Simulation summary

gaseous GaMe3(thf)⁺, doublet, cation of: trimethyl(tetrahydrofuran)gallium by ωB97X-D3(BJ) => maximum C–Ga–O valence angle 105 degrees